formula & symmetry & theory & result \\
\hline
AlGa$_3$Sb$_3$As & Pm, monoclinic & SevenNet-l3i5 (machine-learned potential) & volume per atom 28 Å^3/atom \\
CsScCdBr6 & P312 & HSE06 hybrid DFT & calculated direct gap E$_g$,dir 4.233 eV; Hill shear modulus 4.99 GPa; polycrystalline Young's modulus (Hill) 13.25 GPa; stiffness matrix element C11 25.93 GPa; stiffness matrix element C12 12.38 GPa; stiffness matrix element C13 8.44 GPa \\
aluminum indium telluride AlIn$_3$Te$_4$ & Pm$\bar{3}$m, cubic & DFT (PBEsol) & volume per atom 28 Å^3/atom \\
sodium lithium cadmium oxide NaLiCdO$_2$ & C2/m, monoclinic & evGW0@r2SCAN & calculated direct gap E$_g$,dir 2.778 eV \\